Within r²SCAN, an O atom (bonded to 1 In, 1 Ga and 1 Zn; 2.54 Å from the defect) at an O vacancy holding one H (charge +1; as H on metal; the missing O was bonded to 1 In and 2 Zn; nearest metals Zn at 2.0 Å, In at 2.1 Å, Zn at 2.3 Å, Ga at 2.8 Å and Ga at 3.0 Å) in amorphous InGaZnO4 (a-InGaZnO4) (remark: such values missed their lab check; a learned potential made the glass) is found to have a quadrupole coupling C_Q of ¹⁷O of 5.74 MHz and a field-gradient asymmetry η of 0.43.